First-principles data

zinc-blende InP in F-43m, P on In's site, charge +1, spin 1/2, about C3v symmetry, nucleus: In with 4 P at 2.54 to 2.61 Å, 6.44 Å from the atom with the most spin, mean of 3 alike
functional: DD-PBE0 on HSE06 geometries
remark: its structure isn't quite that of the measured centre; the isotropic part lacks core polarization
Fermi contact hyperfine parameter a of ¹¹⁵In: 99.2 MHz
¹¹⁵In dipolar hyperfine coupling T (A∥ = A_iso + 2T): 5.18 MHz

bixbyite In2O3 in No. 206, gallium-for-indium substitution complexed with an interstitial fluorine atom, charge 0, spin 1/2, on the In site with 6 O at a mean 2.18 Å, about C1 symmetry, nucleus: In with 6 O at 2.12 to 2.32 Å, 2.32 Å from the atom with the most spin
functional: DD-PBE0 on HSE06 geometries
remark: the isotropic part lacks core polarization
Fermi contact hyperfine parameter a of ¹¹⁵In: -49.5 MHz
¹¹⁵In dipolar hyperfine coupling T (A∥ = A_iso + 2T): -1.92 MHz